First-principles data

Within r²SCAN with a full core hole, an O atom (neighbours Zn at 1.90 Å (which has 4 O), Zn at 1.97 Å (4 O), Zn at 2.01 Å (4 O), In at 2.27 Å (6 O)) in amorphous InGaZnO4 cooled from the melt at 270 K/ps (defect-free, quenched sample 3, 1 eV broadening, energy scale calibrated to ZnO's measured peak) (remark: such values missed their lab check; a learned potential made the glass) is found to have a X-ray absorption onset E_onset at the O K edge (0.25 Mb criterion) of 532.20 eV, an intensity-weighted mean energy of the O K-edge absorption (528–548 eV) of 538.40 eV, a position of the 1st of 3 absorption peaks at the O K edge of 534.1 eV, a photon energy of O K-edge absorption peak 2 of 3 of 537.6 eV and an energy of the 3rd of 3 absorption maxima at the oxygen K edge of 544.3 eV.